Task: estimate the PET-OMAD-S (machine-learned potential) result for ordered In0.8Al0.2Sb (space group R3m, No. 160).
Answer: bulk modulus 42 GPa

Task: estimate the rev-vdW-DF2 result for YSc2AlN4 (space group Cm, No. 8) (+2% biaxial strain parallel to (001), zero out-of-plane strain).
Answer: calculated band gap 0.4 eV

As measured, Cu (Fm-3m) has a C44 of 75.8 GPa (fcc, single crystal, listed beside 0 K calculations).
Q: What does DFT-LDA give for face-centered cubic Cu?
A: The elastic constant C44 is 100.2 GPa.

Task: estimate the DFT (PBEsol) result for In5GaAl2N8 (space group Cm).
Answer: volume 14 Å³/atom